{"compound": "amorphous SiO₂ with a surface OH density of 4.1 nm⁻²", "system": "C atom (in C8H25N4Sn; bonded to 3 H and N; one of 8 alike) of reacted Sn(NMe2)4 (turned into C8H25N4Sn (with H from the slab, on O)), coverage 0.69 per nm²", "method": "r2SCAN ΔSCF on r2SCAN+rVV10 geometries", "remark": "not checked against measurements; one small patch, and a learned potential made the glass; the surface is metastable, as it has a lower form; other products may be lower", "core-level C 1s binding-energy shift (relative to C bonded to 3 H and N in gaseous Sn(NMe2)4) [eV]": 0.26, "initial-state part of the C 1s shift (relative to C bonded to 3 H and N in gaseous Sn(NMe2)4) [eV]": 0.86, "final-state (screening) part of the C 1s shift (relative to C bonded to 3 H and N in gaseous Sn(NMe2)4) [eV]": -0.60}